Simulation summary

Calculations on Ti-alloyed polar Pca2₁ ZrO₂ with Ti on 6.25% of cation sites (zero stress, one Zr₃₀Ti₂O₆₄ SQS supercell, coherent switching path through the t-phase) with PBEsol (remark: the same calculation in r2SCAN+rVV10 missed its lab check; real films switch at far lower fields) yield an Ec (intrinsic, max. path slope, forward) of 8.6 MV/cm and a homogeneous-switching coercive field from the path's steepest slope, backward of 10.0 MV/cm.
Calculations on polar orthorhombic (Pca21) ZrO2 with La on 3.12% of the cation sites, Y on 3.12% of the cation sites and compensating vacancies on 1.56% of the O sites (stress-free, one quasi-random Zr30LaYO63 cell, uniform polarization reversal through the tetragonal structure) with PBEsol (remark: the same calculation in r2SCAN+rVV10 missed its lab check; real films switch at far lower fields) yield an Ec (intrinsic, max. path slope, forward) of 8.2 MV/cm and a homogeneous-switching coercive field from the path's steepest slope, backward of 5.0 MV/cm.
With r²SCAN, we obtain for wurtzite AlN with Y on 8.33% of the cation sites, with the dopants confined to every second basal plane (stress-free, Al44Y4N48 cell, uniform polarization reversal through the layered hexagonal structure) (remark: the same calculation in r2SCAN+rVV10 missed its lab check; real films switch at far lower fields) an Ec (intrinsic, max. path slope, forward) of 32.2 MV/cm and a homogeneous-switching coercive field from the path's steepest slope, backward of 32.2 MV/cm.
Calculations on wz-AlN with Sc on 50% of all cation sites, ordered into alternate cation layers along c (Al₂₄Sc₂₄N₄₈ cell at zero stress, uniform ferroelectric switching through the h-BN-like structure) with PBEsol (remark: the same calculation in r2SCAN+rVV10 missed its lab check; real films switch at far lower fields) yield an Ec (intrinsic, max. path slope, forward) of 8.1 MV/cm and a homogeneous-switching coercive field from the path's steepest slope, backward of 8.1 MV/cm.
With r2SCAN+rVV10, we obtain for vacancy-compensated Mg-doped Pca2₁ Hf₀.₅Zr₀.₅O₂, Mg on 3.12% of cation sites and vacancies on 1.56% of O sites ((001)-oriented film at -1% epitaxial strain, biaxial, one Zr₁₆Hf₁₅MgO₆₃ special quasirandom structure, uniform switching in which polar layers become spacers and vice versa) (remark: this method missed its lab check; real films switch at far lower fields) an Ec (intrinsic, max. path slope, forward) of 11.8 MV/cm and a homogeneous-switching coercive field from the path's steepest slope, backward of 10.4 MV/cm.
Calculations on vacancy-compensated Ca-doped Pca2₁ ZrO₂, Ca on 3.12% of cation sites and vacancies on 1.56% of O sites (biaxially strained (0%) (001) film, single Zr₃₁CaO₆₃ SQS, coherent polarization reversal, O-crossing path through Pbcm (cation planes traversed)) with r2SCAN+rVV10 (remark: this method missed its lab check; real films switch at far lower fields) yield an Ec (intrinsic, max. path slope, forward) of 14.8 MV/cm and a homogeneous-switching coercive field from the path's steepest slope, backward of 14.8 MV/cm.
Calculations on wurtzite Zn₀.₆₇Mg₀.₃₃O containing 8.33 at.% beryllium relative to total cations (zero stress, one Zn₂₈Mg₁₆Be₄O₄₈ SQS supercell, coherent switching path through the planar layered-hexagonal structure) with PBEsol (remark: the same calculation in r2SCAN+rVV10 missed its lab check; real films switch at far lower fields) yield an Ec (intrinsic, max. path slope, forward) of 14.3 MV/cm and a homogeneous-switching coercive field from the path's steepest slope, backward of 15.0 MV/cm.
Calculations on vacancy-compensated Sr-doped Pca2₁ ZrO₂, Sr on 3.12% of cation sites and vacancies on 1.56% of O sites ((001)-oriented film at +2% epitaxial strain, biaxial, one Zr₃₁SrO₆₃ special quasirandom structure, uniform switching in which polar layers become spacers and vice versa) with PBEsol (remark: the same calculation in r2SCAN+rVV10 missed its lab check; real films switch at far lower fields) yield an Ec (intrinsic, max. path slope, forward) of 24.4 MV/cm and a homogeneous-switching coercive field from the path's steepest slope, backward of 17.5 MV/cm.
With r²SCAN, we obtain for polar orthorhombic (Pca21) ZrO2 with Ge on 6.25% of the cation sites ((001) film at -3% biaxial strain, one quasi-random Zr30Ge2O64 cell, uniform polarization reversal through the tetragonal structure) (remark: the same calculation in r2SCAN+rVV10 missed its lab check; real films switch at far lower fields) an Ec (intrinsic, max. path slope, forward) of 8.8 MV/cm and a homogeneous-switching coercive field from the path's steepest slope, backward of 9.0 MV/cm.
With LDA, we obtain for O-deficient orthorhombic Pca2_1 HfO₂ with uncompensated vacancies on 3.12% of the O sites ((111) film at -2% biaxial strain, Hf32O62 cell, uniform polarization reversal with the polar and spacer layers swapping roles) (remark: the same calculation in r2SCAN+rVV10 missed its lab check; real films switch at far lower fields) an Ec (intrinsic, max. path slope, forward) of 16.7 MV/cm and a homogeneous-switching coercive field from the path's steepest slope, backward of 12.4 MV/cm.
Calculations on wurtzite GaN with Sc on 8.33% of the cation sites ((0001) film at +2% biaxial strain, one quasi-random Ga44Sc4N48 cell, uniform polarization reversal through the layered hexagonal structure) with r²SCAN (remark: the same calculation in r2SCAN+rVV10 missed its lab check; real films switch at far lower fields) yield an Ec (intrinsic, max. path slope, forward) of 33.5 MV/cm and a homogeneous-switching coercive field from the path's steepest slope, backward of 33.6 MV/cm.
Calculations on HfO₂, polar orthorhombic phase (Pca21) ((001) film, ε_biax = -3%, homogeneous ferroelectric switching, layer-swapping path (polar to spacer, spacer to polar)) with PBEsol (remark: the same calculation in r2SCAN+rVV10 missed its lab check; real films switch at far lower fields) yield an Ec (intrinsic, max. path slope, forward) of 20.5 MV/cm and a homogeneous-switching coercive field from the path's steepest slope, backward of 21.3 MV/cm.
With LDA, we obtain for wurtzite Al₀.₇₅Sc₀.₂₅N containing 8.33 at.% yttrium relative to total cations ((0001) film with εxx = εyy = +1% in the film plane, one Al₃₂Sc₁₂Y₄N₄₈ SQS supercell, all dipoles reversed together via the layered hexagonal structure) (remark: the same calculation in r2SCAN+rVV10 missed its lab check; real films switch at far lower fields) an Ec (intrinsic, max. path slope, forward) of 18.3 MV/cm and a homogeneous-switching coercive field from the path's steepest slope, backward of 16.9 MV/cm.
With r2SCAN+rVV10, we obtain for polar orthorhombic (Pca21) HfO2 with Pb on 3.12% of the cation sites and compensating vacancies on 1.56% of the O sites (stress-free, one quasi-random Hf31PbO63 cell, uniform polarization reversal with the polar and spacer layers swapping roles) (remark: this method missed its lab check; another path to the same state is lower; real films switch at far lower fields) an Ec (intrinsic, max. path slope, forward) of 16.4 MV/cm and a homogeneous-switching coercive field from the path's steepest slope, backward of 14.1 MV/cm.
With PBEsol, we obtain for the polar Pca2₁ phase of ZrO₂ with 6.25 cat.% La and 6.25 cat.% Ta (zero stress, one Zr₂₈La₂Ta₂O₆₄ SQS supercell, coherent switching path through the t-phase) (remark: the same calculation in r2SCAN+rVV10 missed its lab check; probably an upper bound; real films switch at far lower fields) an Ec (intrinsic, max. path slope, forward) of 9.0 MV/cm and a homogeneous-switching coercive field from the path's steepest slope, backward of 7.9 MV/cm.
Calculations on the polar Pca2₁ phase of ZrO₂ with 12.5 cat.% Gd and 12.5 cat.% Ta (zero stress, one Zr₂₄Gd₄Ta₄O₆₄ SQS supercell, coherent switching path through the t-phase) with r2SCAN+rVV10 (remark: this method missed its lab check; real films switch at far lower fields) yield an Ec (intrinsic, max. path slope, forward) of 6.9 MV/cm and a homogeneous-switching coercive field from the path's steepest slope, backward of 8.2 MV/cm.
With PBEsol, we obtain for Be-Si co-doped wurtzite AlN with 12.5% Be and 12.5% Si on the cation sites (zero stress, one Al₃₆Be₆Si₆N₄₈ SQS supercell, coherent switching path through the planar layered-hexagonal structure) (remark: the same calculation in r2SCAN+rVV10 missed its lab check; real films switch at far lower fields) an Ec (intrinsic, max. path slope, forward) of 29.4 MV/cm and a homogeneous-switching coercive field from the path's steepest slope, backward of 29.0 MV/cm.
Calculations on vacancy-compensated Co-doped Pca2₁ Hf₀.₅Zr₀.₅O₂, Co on 6.25% of cation sites and vacancies on 3.12% of O sites (stress-free, single Hf₁₅Zr₁₅Co₂O₆₂ special quasirandom structure, collective polarization reversal through the Pbcm intermediate with oxygen crossing the cation planes) with r²SCAN (remark: the same calculation in r2SCAN+rVV10 missed its lab check; real films switch at far lower fields) yield an Ec (intrinsic, max. path slope, forward) of 23.5 MV/cm and a homogeneous-switching coercive field from the path's steepest slope, backward of 12.6 MV/cm.
With r²SCAN, we obtain for wurtzite AlN containing 16.7 at.% lutetium relative to total cations ((0001) film with εxx = εyy = -3% in the film plane, one Al₄₀Lu₈N₄₈ SQS supercell, all dipoles reversed together via the layered hexagonal structure) (remark: the same calculation in r2SCAN+rVV10 missed its lab check; real films switch at far lower fields) an Ec (intrinsic, max. path slope, forward) of 50.2 MV/cm and a homogeneous-switching coercive field from the path's steepest slope, backward of 49.8 MV/cm.
Calculations on wurtzite AlN containing 33.3 at.% gadolinium relative to total cations (zero stress, one Al₃₂Gd₁₆N₄₈ SQS supercell, coherent switching path through the planar layered-hexagonal structure) with r²SCAN (remark: the same calculation in r2SCAN+rVV10 missed its lab check; real films switch at far lower fields) yield an Ec (intrinsic, max. path slope, forward) of 26.8 MV/cm and a homogeneous-switching coercive field from the path's steepest slope, backward of 29.4 MV/cm.
With LDA, we obtain for vacancy-compensated Y-doped Pca2₁ HfO₂, Y on 12.5% of cation sites and vacancies on 3.12% of O sites (stress-free, single Hf₂₈Y₄O₆₂ special quasirandom structure, collective polarization reversal through the Pbcm intermediate with oxygen crossing the cation planes) (remark: the same calculation in r2SCAN+rVV10 missed its lab check; real films switch at far lower fields) an Ec (intrinsic, max. path slope, forward) of 23.1 MV/cm and a homogeneous-switching coercive field from the path's steepest slope, backward of 29.6 MV/cm.
Calculations on wurtzite Al₀.₈₃Sc₀.₁₇N containing 12.5 at.% gadolinium relative to total cations (zero stress, one Al₃₄Sc₈Gd₆N₄₈ SQS supercell, coherent switching path through the planar layered-hexagonal structure) with r²SCAN (remark: the same calculation in r2SCAN+rVV10 missed its lab check; real films switch at far lower fields) yield an Ec (intrinsic, max. path slope, forward) of 20.1 MV/cm and a homogeneous-switching coercive field from the path's steepest slope, backward of 22.5 MV/cm.
With r²SCAN, we obtain for wurtzite ZnO containing 50 at.% magnesium relative to total cations ((0001) film with εxx = εyy = -1% in the film plane, one Zn₂₄Mg₂₄O₄₈ SQS supercell, all dipoles reversed together via the layered hexagonal structure) (remark: the same calculation in r2SCAN+rVV10 missed its lab check; real films switch at far lower fields) an Ec (intrinsic, max. path slope, forward) of 27.3 MV/cm and a homogeneous-switching coercive field from the path's steepest slope, backward of 27.2 MV/cm.
With LDA, we obtain for vacancy-compensated Gd-doped Pca2₁ Hf₀.₅Zr₀.₅O₂, Gd on 6.25% of cation sites and vacancies on 1.56% of O sites (biaxially strained (-3%) (001) film, single Hf₁₅Zr₁₅Gd₂O₆₃ SQS, coherent polarization reversal, O-crossing path through Pbcm (cation planes traversed)) (remark: the same calculation in r2SCAN+rVV10 missed its lab check; real films switch at far lower fields) an Ec (intrinsic, max. path slope, forward) of 19.1 MV/cm and a homogeneous-switching coercive field from the path's steepest slope, backward of 20.0 MV/cm.